Simulation summary

With r²SCAN, we obtain for LaAsO3 [R3m] (remark: doubtful: two programs disagree under PBEsol) a cell parameter along the c axis of 8.305 angstrom.
With r²SCAN, we obtain for LaCdRbF6 [P312] (remark: doubtful: two programs disagree under PBEsol) a cell parameter along the c axis of 5.627 angstrom.
Calculations on NiPdZn2As2 [P-4m2] (+1.5% uniaxial strain along [100]) with r²SCAN yield a cell parameter along the c axis of 5.973 angstrom, a volumetric mass density of 7.651 g/cm3, a mean NN distance of 2.451 angstrom, a shortest bond length from Ni to its first coordination sphere of 2.409 angstrom and a distance from nickel to the furthest atom in its first coordination sphere of 2.452 angstrom.
With r²SCAN, we obtain for Mg2ZnN2 [I4/mmm] (-2% uniaxial strain along [100]) a cell parameter along the c axis of 12.19 angstrom, a volumetric mass density of 4.050 g/cm3, a mean NN distance of 1.965 angstrom, a shortest bond length from Zn to its first coordination sphere of 1.835 angstrom, a distance from zinc to the furthest atom in its first coordination sphere of 1.835 angstrom and an average Poisson strain of 0.171 %.